Calculated properties

C_O in a-Al2O3 between ruthenium electrodes with (0001) surfaces, 1.3 Å from the electrode's outer plane at interface 1, at a site bonded to 2 Al + 1 Ru, 10.5×10¹³ per cm² | DFT-HSE06 (remark: one site in one model; the defect moves or rebonds away from this site; run without spin; not checked against measurements) | E^f(EF = EF,electrode) with atomic chemical potentials μ from graphite and molecular O2: 3.49 eV
extra O atom at an interstitial site in an Pt(111)/a-Al2O3/Pt(111) sandwich, 1.2 Å from the electrode's outer plane at interface 1, 9.9×10¹³ per cm² | DFT-r2SCAN (remark: one site in one model; not checked against measurements) | E_f at the electrode's EF (O2 molecule reference): -0.99 eV
Al on Hf's site in a stack of monoclinic HfO2(010) between Mo(110) electrodes, 2.9 Å from the electrode's outer plane at interface 1, at a site bonded to 1 Mo + 5 O, 9.4×10¹³ per cm² | LAK (remark: one site in one model; includes another atom's leaving its site; not checked against measurements) | E_f(EF = electrode Fermi level) vs. fcc Al and hcp Hf: 1.22 eV
La_Hf in a-HfO2 between platinum electrodes with (111) surfaces, 2.6 Å from the electrode's outer plane at interface 1, at a site bonded to 6 O, 9.9×10¹³ per cm² | DFT-r2SCAN (remark: one site in one model; includes another atom's leaving its site; includes a wider rearrangement of the stack; not checked against measurements) | defect formation energy (DFE) at the electrode's EF, w.r.t. La(dhcp) and Hf(hcp): 1.34 eV
interstitial O in a stack of amorphous HfO2 between W(110) electrodes, 3.4 Å inside the electrode from interface 1, 8.8×10¹³ per cm² | DFT-r2SCAN (remark: one site in one model; includes a wider rearrangement of the stack; not checked against measurements) | E_f at the electrode's EF (O2 molecule reference): 0.17 eV
V_O in an amorphous-Al2O3 stack between TiN(001) electrodes, 8.7 Å from the electrode's outer plane at interface 2, in the amorphous Al2O3, at a site bonded to 3 Al, 8.6×10¹³ per cm² | LAK (remark: one site in one model; not checked against measurements) | E_f at the electrode's EF (O2 molecule reference): 6.63 eV | scavenging energy of this site's O into the electrode onto an inner N site, the displaced N moving towards or into the interface (negative if favorable): 7.21 eV | O scavenging energy with this site's O substituting at an already empty N site in the electrode (negative = energy gain): 2.14 eV | O transfer energy from this site to the nearer interface (negative = favourable): 1.95 eV
O interstitial in an electrode/dielectric/electrode stack of (001)-oriented monoclinic HfO2 between Ti3AlC(001), 7.6 Å from the electrode's outer plane at interface 1, in the monoclinic HfO2, 7.5×10¹³ per cm² | DFT-HSE06 (remark: one site in one model; the defect moves or rebonds away from this site; a lone defect's would differ; run without spin; only one void was searched; not checked against measurements) | E_f at the electrode's EF (O2 molecule reference): -4.71 eV
interstitial O in a stack with an a-ZrO2 dielectric, TiN(001) top and bottom electrodes and 5.2 extra O per nm², 9.1 Å from the electrode's outer plane at interface 2, in the amorphous ZrO2, 8.6×10¹³ per cm² | DFT-r2SCAN (remark: one site in one model; the defect moves or rebonds away from this site; includes a wider rearrangement of the stack; a lone defect's would differ; only one void was searched; not checked against measurements) | E_f at the electrode's EF (O2 molecule reference): -2.30 eV
substitutional O at the N site in an amorphous Ta2O5 stack between TiN(001) electrodes, 4.2 Å inside the electrode from interface 1, at a site bonded to 6 Ti, 8.6×10¹³ per cm² | DFT-PBEsol (remark: one site in one model; not checked against measurements) | defect formation energy, EF set by the metal electrode, μ from the total energies of the O2 and N2 molecules: -1.66 eV
substitutional O at the N site in an amorphous HfO2 stack between TaN(001) electrodes, 4.5 Å inside the electrode from interface 1, at a site bonded to 6 Ta, 8.0×10¹³ per cm² | DFT-PBEsol (remark: one site in one model; not checked against measurements) | defect formation energy, EF set by the metal electrode, μ from the total energies of the O2 and N2 molecules: -0.79 eV
interstitial H in a TiN(001)/a-SiO2/TiN(001) stack with an excess of 1.7 O per nm², 8.0 Å from the electrode's outer plane at interface 1, in the amorphous SiO2, 8.6×10¹³ per cm² | DFT-r2SCAN (remark: one site in one model; a lone defect's would differ; only one void was searched; not checked against measurements) | E_f at the electrode's EF (H2 molecule reference): 1.66 eV
Al substituting for N in an orthorhombic Hf0.5Zr0.5O2 capacitor with TiN(111) electrodes and 5.6 additional O atoms per nm², in the electrode's outer plane at interface 1, at a site bonded to 6 Ti, 6.3×10¹³ per cm² | LAK (remark: one site in one model; the defect moves or rebonds away from this site; not checked against measurements) | formation energy at the electrode's Fermi level (against fcc Al and N2 molecules): 7.50 eV
an O vacancy in a stack of monoclinic HfO2(010) between TiN(001) electrodes, 6.5 Å from the electrode's outer plane at interface 1, in the monoclinic HfO2, at a site bonded to 3 Hf, 9.4×10¹³ per cm² | LAK (remark: one site in one model; not checked against measurements) | E_f at the electrode's EF (O2 molecule reference): 6.50 eV | scavenging energy of this site's O into the electrode onto an inner N site, the displaced N moving towards or into the interface (negative if favorable): 6.76 eV | O scavenging energy with this site's O substituting at an already empty N site in the electrode (negative = energy gain): 2.06 eV | O transfer energy from this site to the nearer interface (negative = favourable): -0.04 eV
extra O atom at an interstitial site in an Ru(0001)/a-HfO2/Ru(0001) sandwich, 3.5 Å inside the electrode from interface 1, 10.5×10¹³ per cm² | LAK (remark: one site in one model; not checked against measurements) | E_f at the electrode's EF (O2 molecule reference): 1.10 eV
interstitial O in an amorphous SiO2 stack with Mo(110) electrodes on both sides and 1.8 extra O per nm², 3.3 Å inside the electrode from interface 1, 8.9×10¹³ per cm² | DFT-HSE06 (remark: one site in one model; includes a wider rearrangement of the stack; not checked against measurements) | E_f at the electrode's EF (O2 molecule reference): -0.61 eV
O vacancy in a stack of amorphous Al2O3 sandwiched between W(110) electrodes, with an excess of 6.2 O per nm², 5.4 Å from the electrode's outer plane at interface 1, in the amorphous Al2O3, at a site bonded to 4 Al, 8.8×10¹³ per cm² | DFT-HSE06 (remark: one site in one model; includes a wider rearrangement of the stack; a lone defect's would differ; not checked against measurements) | E_f at the electrode's EF (O2 molecule reference): 4.40 eV | energy to transfer this site's O into an inner interstitial site of the electrode (negative if energetically favourable): 5.16 eV | O transfer energy from this site to the nearer interface (negative = favourable): 0.22 eV
interstitial H in a stack of orthorhombic Hf0.5Zr0.5O2 between W(001) electrodes with 6.0 more O per nm², 3.1 Å inside the electrode from interface 2, 7.5×10¹³ per cm² | DFT-r2SCAN (remark: one site in one model; not checked against measurements) | E_f at the electrode's EF (H2 molecule reference): 0.68 eV
interstitial O in a stack of monoclinic HfO2(001) between TaC(001) electrodes, 7.9 Å from the electrode's outer plane at interface 1, in the monoclinic HfO2, 7.5×10¹³ per cm² | DFT-r2SCAN (remark: one site in one model; the defect moves or rebonds away from this site; includes a wider rearrangement of the stack; a lone defect's would differ; only one void was searched; not checked against measurements) | E_f at the electrode's EF (O2 molecule reference): -4.66 eV
interstitial O in a stack of amorphous Al2O3 between TaN(001) electrodes, 1.9 Å from the electrode's outer plane at interface 1, 8.0×10¹³ per cm² | DFT-PBEsol (remark: one site in one model; not checked against measurements) | E_f at the electrode's EF (O2 molecule reference): -5.11 eV
O vacancy in a stack of amorphous SiO2 sandwiched between W(110) electrodes, with an excess of 1.8 O per nm², 5.7 Å from the electrode's outer plane at interface 1, in the amorphous SiO2, at a site bonded to 2 Si, 8.8×10¹³ per cm² | DFT-HSE06 (remark: one site in one model; not checked against measurements) | E_f at the electrode's EF (O2 molecule reference): 5.22 eV | energy to transfer this site's O into an inner interstitial site of the electrode (negative if energetically favourable): 6.08 eV | O transfer energy from this site to the nearer interface (negative = favourable): 1.21 eV